First-principles data

compound, space group, method, mean atomic volume [Å3/atom]
HfTaW₂Si₄C₈, "Cm, no. 8", PET-OMAD-S (machine-learned potential), 12